HSE06 on r2SCAN geometries predicts that an O atom (bonded to 2 In, 1 Ga and 1 Zn; 3.42 Å from the defect) at an O vacancy (charge 0; the missing O was bonded to 2 Ga and 1 Zn; nearest metals Ga at 2.3 Å, Zn at 2.7 Å, Ga at 3.1 Å, Ga at 3.2 Å and Zn at 3.5 Å) in a-InGaZnO4 (remark: such values missed their lab check; a learned potential made the glass; includes a lasting rearrangement of the glass) has an oxygen-17 quadrupolar coupling C_Q of -3.49 MHz.